formula & system & method & remark & formation energy, charge state +2 [eV] \\
\hline
interstitial Zn near the interface of amorphous HfO2 on amorphous In3GaZn2O8 & 2.7 Å into the amorphous In3GaZn2O8 from interface 2, bonded to 4 O at charge +2, Fermi level at the VBM of amorphous In3GaZn2O8, against hcp Zn & DFT-HSE06 & one site in one model; a hybrid's energy for a metal is a doubtful reference; not checked against measurements & -4.88 \\